First-principles data

We ran DFT-r2SCAN on a Ta dopant on a Zn site (Ta_{Zn}) in GaInZnO4 [#160] (ordered structure, +3 charge state) and found that its displacement of Ta from the lattice site is 0.00 Å.
When the band of the rock of CH3 bonded to Si (mixed with the antisymmetric Si-C stretch of CH3 bonded to Si; the 2nd highest in wavenumber of 3 such; 2 modes per cell) at the reacting site after the step O-H* + SiMe3(NMe2) → O-SiMe3* + HNMe2 on HfO2(-111) (monoclinic, hydroxylated, terminal OH 2.3/nm², bridging OH 2.3/nm²) (in-plane cell area of 1.3 nm²) is calculated with DFT-PBEsol (remark: not checked against measurements; the product may have lower forms; rough, from few k-points), the infrared intensity (per cell, summed over both in-plane directions) is 74 km/mol.
When the surface reaction CH3NCH2* + O* ⟶ CH3NCH* + OH* on the Ru(0001) slab is calculated with harmonic transition-state theory on rev-vdW-DF2 (remark: this method missed its lab check on barriers), the log10 of the forward rate constant in s⁻¹ (200 °C, per site at unit coverages) is 0.9, the log10 of the forward rate constant in s⁻¹ (300 °C, per site at unit coverages) is 3.1, the log10 of the forward rate constant in s⁻¹ (400 °C, per site at unit coverages) is 4.6 and the log10 of the backward rate constant in s⁻¹ (300 °C, per site at unit coverages) is 4.2.
When the Σ5 (310)[001] symmetric tilt grain boundary in rock-salt ZrN is calculated with DFT-r2SCAN, the shortest N-N distance is 3.07 Å, the shortest N-Zr distance is 2.16 Å and the shortest Zr-Zr distance is 3.09 Å.